Calculated properties

[rev-vdW-DF2] splitting of surface-bound Ru(CH3CH(CH2)CH3)F4 into RuF4 and CH3CH(CH2)CH3 adsorbates on the aluminum/ruthenium-terminated (110) face of RuAl: Ru-C bond length in the transition state (breaking bond) = 2.82 angstrom, absolute value of the transition-state imaginary frequency, frozen slab = 134 cm-1, net charge on the adsorbate at the saddle point (Bader partitioning) = -2.08 e, ZPE correction to the forward barrier = -0.05 eV